Simulation summary

bixbyite In2O3 [Ia-3], Ga on In's site next to Mg on In's site, charge 0, spin 1/2, on the In site with 6 O at a mean 2.18 Å and the In site with 6 O at a mean 2.19 Å, about C1 symmetry, nucleus: In with 6 O at 2.11 to 2.33 Å, 2.33 Å from the atom with the most spin by r²SCAN on HSE06 geometries (remark: a lower, rearranged state exists; the isotropic part lacks core polarization) => A_iso(¹¹⁵In) -52.8 MHz, ¹¹⁵In dipolar hyperfine coupling T (A∥ = A_iso + 2T) -2.46 MHz